gas-phase reaction SnH3(NHMe) → SnH4 + HN=CH2 by transition-state theory on PBE0-D3(BJ) (remark: not checked against measurements) → log10 of the high-pressure-limit rate constant in s⁻¹ at 200 °C -16.6, log10 of the high-pressure-limit rate constant in s⁻¹ at 300 °C -11.4, log10 of the high-pressure-limit rate constant in s⁻¹ at 400 °C -7.8
fluorine interstitial (F_i) in amorphous In₂O₃, fluoride site in the -1 state, F bound to 3 In (2.17, 2.26, 2.55 Å), E_F at the CB edge, vs. ½F₂ by DD-PBE0 (remark: a learned potential made the glass; not checked against measurements; one site in one model) → formation energy of the defect in the -1 charge state -3.04 eV
(1̄11) face of monoclinic-phase ZrO₂ hydroxylated to 2.3 terminal and 2.3 bridging OH nm⁻² with 2.3 coadsorbed H₂O nm⁻², surface O atom (bonded to 4 Zr; 3.2 Å below the surface's top heavy atom; one of 6 alike) by r2SCAN on r2SCAN+rVV10 geometries → ground-state q_Bader(O) -1.35 e, net Bader charge of the core-ionized oxygen atom, core-hole charge included -0.84 e
hydroxylated α-cristobalite SiO₂(101) with 4.9 single silanols per nm², etch step (*O)3Si(OH) + HF(g) → (*O)3SiF + H2O(g) (HF replacing OH, with a neighbouring group of the surface as the proton's relay), cell area 1.63 nm² by ωB97M-V//r2SCAN+rVV10 with a CCSD(T) cluster correction (remark: not checked against measurements) → binding energy of the reactant on the surface before reaction (negative if bound) -0.61 eV, ΔE_rxn (separated reactants → separated products) -0.24 eV, ΔE_rxn (separated reactants → adsorbed products, before desorption) -0.49 eV, desorption energy of the volatile product 0.24 eV
α-Al₂O₃, Ni_Al, charge +1, atom: O with 1 Ni at 1.88 Å and 3 Al at 1.88 to 2.03 Å, 1.9 Å from the defect by r2SCAN → O Bader charge q (ground state) -1.39 e, shift in the QTAIM atomic charge of O from its value in the defect-free crystal 0.29 e
cluster of 5 W atoms on a WS₂ monolayer, lowest-energy isomer identified, without surface reaction by PBEsol (remark: the same calculation in r2SCAN+rVV10 missed its lab check; rests on an intact structure that is metastable against reacting with the surface) → binding energy per atom relative to isolated adatoms (positive = bound) 3.68 eV, dissociation energy for loss of one atom as an isolated adatom 4.32 eV, energy per atom relative to the bulk metal 3.59 eV, per-atom atomisation energy of the adsorbed cluster into gas-phase atoms, leaving the clean slab 5.55 eV
amorphous In-Ga-Zn-O (In:Ga:Zn = 2:1:2), O atom (bonded to 3 In and 1 Zn; 3.51 Å from the defect) at interstitial H (charge -1; as a hydroxyl; nearest metals Zn at 2.3 Å, Zn at 2.4 Å, In at 2.5 Å, In at 2.7 Å and In at 3.3 Å) by HSE06 on r2SCAN geometries (remark: such values missed their lab check; a learned potential made the glass; metals trap two of the electrons, and in HSE06 such forms are almost never as stable as charge +1; includes a lasting rearrangement of the glass) → C_Q(¹⁷O) -3.12 MHz
gaseous GeI4, name: germanium tetraiodide by binary-encounter-Bethe (BEB) theory on Hartree-Fock orbitals with an ωB97M-V threshold (remark: not checked against measurements) → Maxwellian electron-impact ionization rate coefficient at T_e = 2 eV 1.2e-15 m³/s, Maxwellian electron-impact ionization rate coefficient at T_e = 3 eV 8.9e-15 m³/s, Maxwellian electron-impact ionization rate coefficient at T_e = 5 eV 5e-14 m³/s, Maxwellian electron-impact ionization rate coefficient at T_e = 10 eV 2.1e-13 m³/s